DFT results

| Crystal | Space group | Method | Mean Bader charge on carbon atoms [e] | Mean Bader charge on hydrogen atoms [e] | Mean Bader charge on nitrogen atoms [e] | Mean Bader charge on iodine atoms [e] | Mean Bader charge on fluorine atoms [e] |
|---|---|---|---|---|---|---|---|
| C$_{8}$H$_{8}$F$_{4}$I$_{2}$N$_{2}$ | P2$_{1}$/c | r²SCAN+rVV10 | 0.56 | 0.06 | -1.33 | 0.21 | -0.68 |